SiO$_{2}$/Si(110), Si atom (bonded to 3 O at 1.62 to 1.64 Å and 1 Si at 2.41 Å; 1.2 Å from the defect's centre; 4.0 Å into the amorphous SiO2 from the interface) at an O vacancy (charge 0; 3.4 Å into the amorphous SiO2 from the interface) in a stack / r²SCAN ΔSCF on HSE06 geometries (remark: atoms' shifts narrowly missed their lab check; one small model of the interface; the frozen core made Si's shifts 12% too large in test molecules; includes this model's interface dipole) / Si 2p core-level shift relative to the mean binding energy inside defect-free Si 3.37 eV